First-principles data

At the PBEsol level, the Ag<sub>2</sub>Pd(100) surface in C2/m (12.7 Å film) shows a work function of 4.54 eV.
According to LDA, the B2 AlFe(110) surface (10.3 Å film) has a work function of 4.80 eV.
According to PBE, the (110) surface of TiMoRe2 in Fm-3m (6.6 Å film) has a work function of 4.71 eV.
At the LDA level, the (101) surface of BaCr2As2 in I4/mmm (11.5 Å film) (remark: not the ground state) shows a work function of 4.08 eV.
At the AM05 level, the NiPdGeSi(100) surface in Pmn2<sub>1</sub> (3.4 Å film) shows a work function of 4.55 eV.
According to PW91, the (110) surface of fluorite-type CoSi2 in Fm-3m (3.8 Å film) has a work function of 4.86 eV. Experimentally, CoSi2 (Fm-3m) has a work function of 4.4 eV.
At the r2SCAN level, the (010) surface of CoNiB2 in Amm2 (4.3 Å film) shows a work function of 4.83 eV.
At the PBEsol level, the CdI2-type RhTe<sub>2</sub>(10-10) surface (10.2 Å film) shows a work function of 4.75 eV.
According to WC, the W<sub>2</sub>Ta(001) surface in Fmmm (13.5 Å film) has a work function of 4.59 eV.
At the PBEsol level, the (11-20) surface of θ-TaN in P-6m2 (10.2 Å film) shows a work function of 4.50 eV. In the lab, TaN (phase not stated) shows a work function of 4.3 eV (film, approximate, gate metal).
According to PW91, a slab cut parallel to the (0001) plane of IrMn<sub>3</sub> (about 8 Å thick) has a work function of 4.74 eV.
At the PBEsol level, the (311) surface of ThB6 in Pm-3m (6.2 Å film) shows a work function of 4.37 eV. As measured, ThB6 (Pm-3m) has a work function of 2.9 eV (thermionic emission).
According to PBEsol, the WTa<sub>2</sub>N<sub>3</sub>(10-10) surface in P-62m (13.4 Å film) has a work function of 4.64 eV.
According to PBEsol, the WC-type WN(11-20) surface (5.7 Å film) has a work function of 4.48 eV. When WN (phase not stated) is measured, the work function is 5 eV.
According to r2SCAN, the CuZrSiAs(100) surface in P4/nmm (5.5 Å film) has a work function of 4.63 eV.
At the LDA level, a (10-10) film of Ru (about 9 Å thick) shows a work function of 5.09 eV.
According to r2SCAN+SOC, the (11-20) surface of Ta2C in R-3m (7.7 Å film) has a work function of 3.84 eV.
At the PBEsol level, the (110) surface of Ni2AgSn in Fm-3m (4.3 Å film) shows a work function of 4.56 eV.
According to PBEsol, the (100) surface of TiNbO4 in Cmmm (13.2 Å film) has a work function of 4.80 eV.
According to PBE, the PtTiSi<sub>2</sub>(100) surface in Pmn2<sub>1</sub> (8.1 Å film) has a work function of 4.39 eV.
At the LDA level, the (001) surface of ZrVP in Pnma (7.8 Å film) shows a work function of 3.60 eV.
According to PBEsol, the NiRuGeSi(001) surface in P2<sub>1</sub> (13.9 Å film) has a work function of 4.34 eV.
According to vdW-DF-cx, a sheet of AuScSSe in P3m1 (3 layers) (remark: doubtful) has a work function of 5.16 eV.
According to LDA, the Al<sub>2</sub>Ni(100) surface in C2/m (12.6 Å film) has a work function of 4.46 eV.